r²SCAN run on α-Al2O3, substitutional Ge impurity at the Al site complexed with a substitutional Cl impurity at the O site (Ge_Al–Cl_O), defect charge of 0 (remark: such values missed their lab check, which had only other elements) finished: initial-state Al 2p binding-energy shift from the perfect crystal (one atom 2.5 Å from the defect's centre, the lower in value of 2 sorts there) = -0.07 eV, initial-state Al 2p binding-energy shift from the perfect crystal (one atom 2.5 Å from the defect's centre, the higher in value of 2 sorts there) = 0.07 eV, initial-state Al 2p binding-energy shift from the perfect crystal (one atom 3.1 Å from the defect's centre) = 0.16 eV
r²SCAN run on wurtzite AlN (P63mc), Si on N's site, charge -1 (remark: such values missed their lab check, which had only other elements) finished: initial-state Al 2p binding-energy shift from the perfect crystal (mean over 3 atoms 2.2 Å from the defect's centre, the lower in value of 2 sorts there) = -1.15 eV, initial-state Al 2p binding-energy shift from the perfect crystal (one atom 2.2 Å from the defect's centre, the higher in value of 2 sorts there) = -0.90 eV, initial-state Al 2p binding-energy shift from the perfect crystal (one atom 2.9 Å from the defect's centre) = -0.04 eV